- Ta(110) with adsorbed SiH3(NiPr2) and no other surface species or termination layer, non-dissociative adsorption, θ = 0.81 nm⁻²: r2SCAN+rVV10 (remark: at best metastable, as a reacted form is lower in r2SCAN+rVV10) shortest bond from adsorbate Si to surface Ta 2.62 Å, shortest bond from adsorbate N to surface Ta 2.35 Å, shortest bond from adsorbate H to surface Ta 1.87 Å, largest change in Si-H bond length on adsorption 0.206 Å, largest change in Si-N bond length on adsorption 0.175 Å, largest change in C-N bond length on adsorption 0.056 Å
- SiH3(NMe2) adsorbed on bare θ-TaN(0001), ending in Ta, non-dissociative adsorption, θ = 1.12 nm⁻²: rev-vdW-DF2 (remark: the surface is metastable, as it has a lower form; at best metastable, as a reacted form is lower in r2SCAN+rVV10) shortest bond from adsorbate Si to surface Ta 2.58 Å
- adsorbed SiClI2 on Si-terminated TaSi2(10-12): rev-vdW-DF2 shortest bond from adsorbate Si to surface Ta 2.56 Å, shortest bond from adsorbate I to surface Si 3.10 Å, shortest bond from adsorbate I to surface Ta 3.11 Å, Cl-Si bond length within the adsorbate 2.10 Å, longest Si-I bond length within the adsorbate 2.71 Å